Simulation summary

At the LAK ΔSCF on r²SCAN geometries level, a Zn atom (neighbours O at 1.85, 1.85 and 2.06 Å; nearest metal Zn at 3.15 Å; 3.97 Å from the defect) at interstitial H (charge +1; as a hydroxyl; nearest metals Zn at 2.7 Å, Zn at 2.7 Å, Zn at 2.7 Å, Zn at 3.5 Å and In at 3.8 Å) in a-InGaZnO₄ at a low density of 5.24 g/cm³ (remark: not checked against measurements; a learned potential made the glass; without the cell's charged background, about 0.2 eV higher per unit of positive charge) shows a Zn 2p XPS binding energy shift vs. the mean over Zn atoms in the defect-free film of 0.33 eV.